DFT results

crystal; symmetry; system; theory; remark; result
the aqueous cleavage of the Al-O bond of [Al(OH)3-OSi(OH)3]⁻ (a cluster model of a silicate of Al) by H3PO4; -; 3 further explicit waters, etchant at 1 mol/L, a path on which the metal first binds the new group; PBE0-D3(BJ)/SMD//B3LYP-D4; "this method missed its lab check; the metal has fewer neighbors than in many solids, so may react far more easily than its film; the metal may hold too few waters; ωB97M-V's barriers on metals are below measured ones; forms with a further bridge, which can be much lower, were left out"; "largest free energy barrier at 25 °C measured from the reactants or any preceding minimum 48.3 kJ/mol; log10 of the pseudo-first-order Eyring rate constant per bond in s⁻¹ at 25 °C and 1 mol/L etchant 4.3"
gas-phase dissociative ionization e⁻ + SiPh(OMe)2 → Si(OMe)2⁺ + Ph + 2 e⁻; -; -; PBE0-D3(BJ)//ωB97X-D3(BJ); not checked against measurements; 0 K thermochemical limit for the reaction 10.66 eV
am-Ga₂O₃; -; "O atom (neighbours Ga at 1.85 Å (which has 4 O), Ga at 1.89 Å (4 O), Ga at 2.05 Å (5 O); 3.57 Å from the defect) at an O vacancy (charge 0; the missing O was bonded to 2 Ga; nearest metals Ga at 1.3 Å, Ga at 1.6 Å, Ga at 3.0 Å, Ga at 3.5 Å and Ga at 3.7 Å)"; r²SCAN with half a core hole; "such values missed their lab check; a learned potential made the glass; includes a lasting rearrangement of the glass"; "O K-edge onset energy relative to that of the same atom in the defect-free cell -0.44 eV; O K-edge XANES centroid shift (same atom, with defect minus without) 0.33 eV"
an adlayer of atomic P on Ni-terminated δ-Ni2Si(100) (axes b < a < c); -; 1.05 nm² cell; r²SCAN+rVV10//rev-vdW-DF2; "not checked against measurements; the surface itself rearranges"; average formation energy per adsorbate at a coverage of 11.5 nm⁻², relative to gas-phase PH₃ and H₂ -0.76 eV
the aqueous cleavage of the Si-O bond of Si(OSiH3)2(OCH3)-OSiH3 (a cluster model of SiO2) by acid hydrolysis with H3O⁺; -; 3 further explicit waters, etchant at 1 mol/L, an alternative to the lowest path found, associative path; PBE0-D3(BJ)/SMD//B3LYP-D4; "this method missed its lab check; probably too high, as the hydronium must stay beside the bond"; largest free energy barrier at 25 °C measured from the reactants or any preceding minimum 99.2 kJ/mol
wz-GaN with a cation-site Sc concentration of 25%; -; (0001) film, +2% epitaxial strain, one Ga₃₆Sc₁₂N₄₈ SQS supercell, single-domain state; DFT-r2SCAN; the same calculation in r2SCAN+rVV10 missed its lab check; piezoelectric strain coefficient d33,f of a clamped thin film, normal to the film plane 8.67 pm/V
N_O + H near the interface of amorphous HfO₂ on amorphous InGaZn₄O₇; -; z = 0.5 Å into amorphous InGaZn₄O₇, with z = 0 at interface 1; HISS; "one site in one model; its depth differs with its charge; the passivant doesn't stay bonded at the defect; a nearby site is lower; a lower state of another sort isn't counted; includes a wider rearrangement of the stack; not checked against measurements"; "energy released on binding a free H atom, with the Fermi level at the valence-band maximum of amorphous InGaZn₄O₇ 8.43 eV; hydrogen binding energy (positive when bound, relative to the free atom) for a midgap Fermi level in amorphous InGaZn₄O₇ 5.03 eV"
clean Mo(110); -; reaction Si2H6 → SiH3* + SiH3* (dissociative adsorption), surface supercell of 1.12 nm²; rev-vdW-DF2//r²SCAN+rVV10; not checked against measurements; "reactant adsorption energy (negative if bound) -4.29 eV; reaction energy relative to the separated reactants -4.53 eV"
the gas-phase dissociative ionization e⁻ + ZnMe(SMe) → ZnMe⁺ + SMe + 2 e⁻; -; -; ωB97M-V//ωB97X-D3(BJ); not checked against measurements; 0 K thermochemical limit for the reaction 10.64 eV
amorphous In-Ga-Zn oxide (In:Ga:Zn = 1:4:1); -; "O atom (bonded to 3 Ga; 3.67 Å from the defect) at interstitial H (charge -1; as a hydroxyl; nearest metals Ga at 2.4 Å, Ga at 2.4 Å, Ga at 2.4 Å, Ga at 2.5 Å and Ga at 2.8 Å)"; HSE06 on r²SCAN geometries; "such values missed their lab check; a learned potential made the glass; it may ionize in a larger cell; metals trap two of the electrons, and in HSE06 such forms are almost never as stable as charge +1"; ¹⁷O NMR quadrupolar coupling parameter C_Q 5.61 MHz
Si_ad on free-standing ML 2H-MoTe₂; -; -; rev-vdW-DF2; "the same atoms are lower as another defect; not checked against measurements"; formation energy when neutral (from diamond-structure Si) 3.26 eV
gaseous MoCl3(OiPr); -; name: trichloro(isopropoxo)molybdenum; ωB97M-V//ωB97X-D3(BJ); -; "molybdenum 4d content of the orbital vacated by vertical electron removal 60 %; chlorine 3p content of the orbital vacated by vertical electron removal 29 %; oxygen 2p content of the orbital vacated by vertical electron removal 7 %; rms radius of the hole orbital for vertical ionization 1.7 Å"
amorphous phase of InGaZnO₄ (270 K/ps quench); -; "Ga atom (neighbours O at 1.83, 1.85 and 1.86 Å; H at 1.64 Å; nearest metal Zn at 2.83 Å; 1.64 Å from the defect) at an O vacancy holding two H (charge 0; as two H on metals; the missing O was bonded to 2 In, 1 Ga and 1 Zn; nearest metals Ga at 1.8 Å, In at 2.2 Å, In at 2.3 Å, Zn at 2.3 Å and In at 3.6 Å)"; DFT-r2SCAN; "not checked against measurements; a learned potential made the glass; with the core hole its sign may differ"; "initial-state gallium 1s core-electron binding energy minus its mean value in the film without defects 0.31 eV; Ga 1s binding energy shift in the initial-state approximation, relative to the same atom without the defect 0.45 eV"
methylated amorphous SiO₂ as a model for SiOCH, with 2.8 Si–CH₃ nm⁻² and 1.4 OH nm⁻²; -; "reaction O-H* + MoO2Cl2 → O-MoO2Cl* + HCl at a full inhibitor layer of trimethoxy(propyl)silane (bound by Si(nPr)(OMe)3 + H* → SiC5H13O2* + CH4O; 0.7 per nm²), 10 Pa gas pressure, 1.45 nm² cell"; transition-state theory on optB88-vdW//r²SCAN+rVV10; "not checked against measurements; one patch of a glass that a learned potential made; the slab may have a lower form; with estimated vibrations"; "Arrhenius activation energy for reaction from the adsorbed state (400 °C) 1.03 eV; log k (base 10, k in s⁻¹) for the surface reaction from the adsorbed state at 400 °C 5.5; log10 of the back-reaction rate constant in s⁻¹ at 400 °C 7.8; log10 of the desorption rate constant of the gaseous product in s⁻¹ at 400 °C 13.1; log10 of the fraction of impinging molecules that react at 400 °C -8.7"
beta-Si₃N₄; P6₃/m, hexagonal; Ir_Si center, net spin moment: 0 μB for charge +1, 1 μB for charge 0; DFT-HSE06; such values missed their lab check; "Franck–Condon relaxation energy in charge state +1 after a vertical transition from charge state 0 0.73 eV; Huang-Rhys parameter for charge state +1, from the relaxed geometry of charge state 0 16; 1D effective phonon energy ħΩ, charge +1, +1/0 CCD 37 meV; Franck–Condon relaxation energy in charge state 0 after a vertical transition from charge state +1 0.78 eV; Huang-Rhys parameter for charge state 0, from the relaxed geometry of charge state +1 16; 1D effective phonon energy ħΩ, charge 0, +1/0 CCD 39 meV"
isolated system of one neutral platinum atom and one neutral bismuth atom; -; lowest state found, impact parameter b = 0, vs. Ecm; scalar-relativistic Hartree-Fock; "not checked against measurements; lacks spin-orbit coupling, which matters here"; "turning-point distance for a collision energy of 1 eV 2.217 Å; turning-point distance for a collision energy of 3 eV 2.067 Å; turning-point distance for a collision energy of 10 eV 1.839 Å; turning-point distance for a collision energy of 30 eV 1.605 Å; turning-point distance for a collision energy of 100 eV 1.327 Å"